Computed values

Formula & Space group & Case & Method & Remark & Result \\
\hline
substitutional Zr at the Co site 0.1 Å below the Co/Si-terminated CoSi(100) surface & - & - & RPBE on rescaled rev-vdW-DF2 geometries & the same calculation in rev-vdW-DF2 missed its lab check on pure metals & impurity segregation energy, E(this site) − E(same site type 4.3 Å deep) -2.54 eV \\
titanium & P6$_{3}$/mmc, no. 194 & Ti-site Ga at the energy barrier top for 1/3[$\bar{1}$2$\bar{1}$0] shear on (10$\bar{1}$0) & PBEsol on r2SCAN geometries & not checked against measurements & E$_{seg}$ at the site nearest the fault plane, negative for binding 0.314 eV; segregation energy at the lowest-energy site near the fault (negative = bound) -0.105 eV \\
osmium & P6$_{3}$/mmc, no. 194 & substitutional Cu solute on the Os site at the (0001) deformation fault (I2) & r²SCAN & not checked against measurements; the reference site may not be converged & E$_{seg}$ at the site nearest the fault plane, negative for binding -0.449 eV \\